[HSE06 hybrid DFT] Ba5Ru4O15 in R-3m: calculated Eg^dir = 1.77 eV
[r2SCANh] magnesium beryllium tin phosphide MgBeSn2P4 in I-4, no. 82: calculated Eg^dir = 2.06 eV, calculated band gap with SOC = 1.95 eV, density ρ = 3.69 g/cc, E_compound − E_competing phases = 31 meV per atom
[HSE06 hybrid DFT] BaO in I41md: calculated Eg^dir = 3.85 eV, calculated band gap with SOC = 3.79 eV [expt.: BaO (Fm-3m): band gap = 3.8 eV; BaO (NaCl type, Fm-3m): smallest direct gap = 3.98 eV (single crystal, 2 K, direct gap at X point)]
[HSE06 hybrid DFT] HfV2O7 (hafnium vanadate) in Pa-3, no. 205: calculated Eg^dir = 4.28 eV, density ρ = 3.74 g/cc, E_compound − E_competing phases = -81 meV per atom